Calculated properties

ZnRa2F6 (P-3m1) by PET-MAD-S 1.6 (machine-learned potential) → lowest ω_opt(Γ) (< 0 if imaginary) 84.70 cm⁻¹